First-principles data

We ran r2SCAN+rVV10 on Ti(NMe2)4 adsorbed on hydroxylated bixbyite Y2O3(111), with 3.1 bridging OH per nm² (intact molecule, surface coverage 0.52 nm^-2) and found that its shortest interfacial N-Y bond, adsorbate N to substrate Y is 2.58 angstrom, its shortest interfacial Ti-O bond, adsorbate Ti to substrate O is 2.02 angstrom, its largest change in Ti-N bond length on adsorption is 0.124 angstrom and its largest change in C-N bond length on adsorption is 0.025 angstrom.